Calculated properties

1. AgNbSe3 (Cmcm): DFT-PBEsol volume per atom 20.5 Å3/atom
2. Ba2MgSb2 (Cmc21): DFT (LDA) (remark: doubtful: it includes the strain energy of another functional's geometry) formation energy -0.97 eV per atom